First-principles data

the gas-phase dissociative ionization e⁻ + ScCl2(OtBu) → ScCl2⁺ + OtBu + 2 e⁻ by CCSD(T)//ωB97X-D3(BJ) (remark: not checked against measurements) -> thermochemical threshold energy at 0 K 12.61 eV
gas-phase dissociative electron attachment e⁻ + ZrCpF2 → ZrCpF⁻ + F by CCSD(T)//ωB97X-D3(BJ) (remark: not checked against measurements; a ground state's spin is unsure) -> thermochemical threshold energy at 0 K 6.16 eV
gas-phase dissociative ionization e⁻ + Nb(SiMe3)Cl4 → NbCl4⁺ + SiMe3 + 2 e⁻ by r2SCAN-D4//ωB97X-D3(BJ) (remark: not checked against measurements) -> thermochemical threshold energy at 0 K 9.13 eV
gas-phase ion-pair formation e⁻ + GaMe2(iPr-amd) → GaMe2⁺ + iPr-amd⁻ + e⁻, iPr-amd: N,N'-diisopropylacetamidinato by PBE0-D3(BJ)//ωB97X-D3(BJ) (remark: not checked against measurements) -> thermochemical threshold energy at 0 K 8.30 eV
gas-phase dissociative electron attachment e⁻ + VCl3(NHMe) → VCl3 + NHMe⁻ by CCSD(T)//ωB97X-D3(BJ) (remark: not checked against measurements; some of this molecule's thresholds have a large triples correction) -> thermochemical threshold energy at 0 K 2.73 eV
gas-phase dissociative ionization e⁻ + MoOCl(NMe2) → MoOCl + NMe2⁺ (rearranged) + 2 e⁻ by PBE0-D3(BJ)//ωB97X-D3(BJ) (remark: not checked against measurements; a ground state's spin is unsure) -> thermochemical threshold energy at 0 K 9.16 eV
gas-phase dissociative electron attachment e⁻ + TaCl3(OiPr)2 → TaCl3(OiPr) + OiPr⁻ by ωB97M-V//ωB97X-D3(BJ) (remark: not checked against measurements) -> thermochemical threshold energy at 0 K 2.55 eV
the gas-phase dissociative ionization e⁻ + Fe(dmbd)(CO)3 → Fe(dmbd)(CO)2 + CO⁺ + 2 e⁻, dmbd: 2,3-dimethylbutadiene by r2SCAN-D4//ωB97X-D3(BJ) (remark: not checked against measurements; the double hybrid and the other functionals disagree; a ground state's spin is unsure) -> thermochemical threshold energy at 0 K 16.12 eV
gas-phase dissociative electron attachment e⁻ + Sc(NMe2)3 → Sc(NMe2)2⁻ + NMe2 by B2GP-PLYP-D3(BJ)//ωB97X-D3(BJ) (remark: not checked against measurements) -> thermochemical threshold energy at 0 K 3.22 eV
reaction Cr(CO)5(N2)(g) + e⁻ → Cr(CO)4(N2)⁻(g) + CO⁺(g) + e⁻ by ωB97M-V//ωB97X-D3(BJ) (remark: not checked against measurements) -> thermochemical threshold energy at 0 K 14.11 eV
gas-phase ion-pair formation e⁻ + Ti(MeCp)H3 → TiH3⁺ (rearranged) + MeCp⁻ + e⁻ by r2SCAN-D4//ωB97X-D3(BJ) (remark: not checked against measurements) -> thermochemical threshold energy at 0 K 9.65 eV
the gas-phase dissociative electron attachment e⁻ + As(NEt2)2(OH) → As(NEt2)2 + OH⁻ by ωB97M-V//ωB97X-D3(BJ) (remark: not checked against measurements) -> thermochemical threshold energy at 0 K 1.93 eV